{"compound": "α-C4CoN6", "system": "Al incorporated on the Co sublattice (Al_Co), 1/4 substitution", "method": "HSE06", "remark": "doubtful", "calculated width of the largest electronic gap close to EF [eV]": 1.425}
{"compound": "AgAu2Sn4", "space_group": "R-3m", "method": "PET-OMat-S (machine-learned potential)", "Hill-averaged shear modulus GH [GPa]": 11.11, "Young's modulus E in the Hill approximation [GPa]": 31.46, "C11 [GPa]": 75.33, "C12 [GPa]": 60.76, "C13 [GPa]": 49.01, "C33 [GPa]": 93.48}
{"compound": "B4Mo2NbV(010) slab", "space_group": "Amm2", "system": "t_film = 7.9 Å", "method": "r2SCAN", "WF [eV]": 4.23}
{"compound": "GaSn3Sr2Zn4", "space_group": "P-4m2", "system": "neutral vacancy on the Sr sublattice (V_Sr), 30-atom simulation cell, with respect to the elemental phases", "method": "PET-OMat-S (machine-learned potential)", "formation enthalpy [eV]": 2.54}
{"compound": "BaHfS3(10-10) slab", "space_group": "R-3c", "system": "t_film = 8.1 Å", "method": "PBEsol", "ionization energy [eV]": 6.15}
{"compound": "C6Cr3Mo2W", "space_group": "P3m1", "system": "neutral vacancy on the C sublattice (V_C) (site 2 of 6), 48-atom supercell", "method": "HSE03", "density of states within about 0.4 eV of the Fermi energy [states/eV per atom]": 0.235}
{"compound": "NbNi4P2(001) slab", "space_group": "P42/mnm", "system": "t_film = 5.3 Å", "method": "PBEsol", "surface formation energy [J/m²]": 2.33}
{"compound": "Ag2ZnF5", "space_group": "Cmcm", "system": "(010) surface, 10.8 Å film", "method": "r2SCAN", "WF [eV]": 7.38}
{"compound": "Zn8SSe7", "space_group": "P1", "system": "neutral Se interstitial, 32-atom cell", "method": "DD-r2SCANH", "calculated width of the largest electronic gap close to EF [eV]": 2.428, "calculated energy gap between occupied and unoccupied states [eV]": 2.428}
{"compound": "A15 Ti3Ir", "space_group": "Pm-3n", "system": "Zr substituting for Ir, 1 in 8", "method": "r2SCAN", "unit-cell edge length a [Å]": 5.035, "average bond length at the dopant site (12 nearest neighbors) [Å]": 2.938, "change in average atomic volume [%]": 2.356}
{"compound": "SiTa2", "space_group": "Pnma", "method": "revTPSS", "density of states within about 0.4 eV of the Fermi energy [states/eV per atom]": 0.359}
{"compound": "AsLaORh", "space_group": "P4/nmm", "system": "neutral vacancy on the As sublattice (V_As), 32-atom simulation cell, with respect to the elemental phases", "method": "optB88-vdW", "remark": "doubtful: it includes the strain energy of another functional's geometry", "formation enthalpy [eV]": 1.84}
{"compound": "AlC2Mn4Sn", "space_group": "P-6m2", "system": "neutral vacancy on the Al sublattice (V_Al), 32-atom supercell", "method": "PBEsol+DMFT", "remark": "not the ground state", "largest long-lived d-shell local moment in the paramagnetic state [Bohr magnetons]": 1.916, "largest instantaneous d-electron local moment [Bohr magnetons]": 2.620}
{"compound": "Br5Cs2Ni(100) slab", "space_group": "I4mm", "system": "t_film = 7.5 Å", "method": "HSE06", "electron affinity [eV]": 5.58}
{"compound": "SeTeTlY(11-20) slab", "space_group": "P-6m2", "system": "t_film = 6.3 Å", "method": "r2SCAN", "calculated energy gap [eV]": 1.53}
{"compound": "CoMoRh4RuTa", "space_group": "Amm2", "method": "PBEsol", "average volume per atom [Å3/atom]": 13.6}
{"compound": "As6BGa5", "space_group": "Cm", "system": "neutral vacancy on the Ga sublattice (V_Ga) (site 4 of 5), 72-atom simulation cell, with respect to the elemental phases", "method": "PET-OMAD-S (machine-learned potential)", "formation enthalpy [eV]": 2.35}
{"compound": "GePb3S8Se2Sn8Te2", "space_group": "Cm", "method": "r2SCAN", "theoretical density [g/cm3]": 5.542, "mean nearest-neighbour (NN) spacing [Å]": 2.691, "unit-cell edge length a [Å]": 6.242, "length of lattice vector b [Å]": 18.09, "c-axis lattice parameter [Å]": 12.27, "β (conventional cell) [deg]": 90.67}
{"compound": "SrSc2O4", "space_group": "Fd-3m", "system": "Sn substituting for Sc, 1 in 8", "method": "optB88-vdW", "calculated width of the largest electronic gap close to EF [eV]": 2.285, "calculated energy gap between occupied and unoccupied states [eV]": 0.000}
{"compound": "Ag2BaHfSe4(001) slab", "space_group": "I222", "system": "t_film = 12.7 Å", "method": "rMS-RPBEl", "electron affinity [eV]": 3.47}
{"compound": "B2Co2Hf(100) slab", "space_group": "I4/mmm", "system": "t_film = 5.1 Å", "method": "HSE06", "WF [eV]": 4.67}
{"compound": "MgTe(100) slab", "space_group": "P42/mnm", "system": "t_film = 3.9 Å", "method": "HSE06+BSE", "binding energy Eb of the lowest-energy direct exciton [eV]": 1.355, "EX (lowest bright state) [eV]": 2.395}
{"compound": "Co6Fe5Si(001) slab", "space_group": "Immm", "system": "t_film = 11.8 Å", "method": "HSE12s", "density of states within about 0.2 eV of the Fermi energy [states/eV per atom]": 0.146, "electron spin polarization in an energy window around EF [%]": 55.63, "highest spin moment of any atom [Bohr magnetons]": 3.543}
{"compound": "Al2N3Sc", "space_group": "Cm", "method": "B3LYP", "calculated width of the largest electronic gap close to EF [eV]": 5.207, "calculated energy gap between occupied and unoccupied states [eV]": 5.207}